Calculated properties

## Nb1 Ti2 Zn2 (space group P-1)
DFT (r2SCAN) results
imaginary part of the dielectric constant due to interband transitions at 3 eV: 18
imaginary part of the dielectric constant due to interband transitions at 5 eV: 6.6

## S7 Sc1 Y4 (space group Cm)
DFT (r2SCAN) results
single-crystal elastic constant C46: 0.7 GPa

## Ca3RuIn3Sn2 (space group P-62m)
DFT (r2SCAN) results
Drude plasma frequency: 2.72 eV
root-mean-square Fermi velocity: 3.38 ×10⁵ m/s
ρλ: 24.9 ×10⁻¹⁶ Ω m²
min. plasma freq.: 2.01 eV
maximum plasma frequency: 3.76 eV
resistivity × MFP along the best axis: 13.9 ×10⁻¹⁶ Ω m²

## Ag1 O1 Te1 Y1 (space group P4/nmm)
DFT (r2SCAN) results
slope of E_g versus pressure: 62.2 meV/GPa
theoretical band gap volume deformation potential: -4.73 eV
theoretical rate of change of the minimum vertical gap with the natural logarithm of volume: -4.30 eV
bulk modulus B: 76.0 GPa

## Ca8 Co1 O28 Si8 Zn3 (space group P-4)
r2SCAN+U results
mean atomic volume: 12.7 Å³/atom

## O2 Rb2 Se2 U1 (space group C2/m)
hybrid DFT (HSE06) results
theoretical bandgap energy: 2.29 eV

## Co2 Mg1 Mn4 O12 (space group C2)
r2SCAN+U+rVV10 results
electron effective mass along the b axis: 1.9 m_e
m_e* at 14° from a: 1.9 m_e
electron effective mass in a direction tilted 14 degrees from the perpendicular to the ab plane: 2.7 m_e

## Gd2GeI2 (space group P-3m1)
r2SCAN+rVV10 shifted to the HSE06 gap results
refractive index in the long-wavelength limit: 3.42
ion-clamped dielectric constant: 11.7
real part of the complex refractive index at 589 nm: 2.55
optical anisotropy Δn in the long-wavelength limit: 0.860
birefringence Δn at 589 nm: 1.367
direct-transition absorption onset at α = 1 × 10⁴ cm⁻¹: 0.79 eV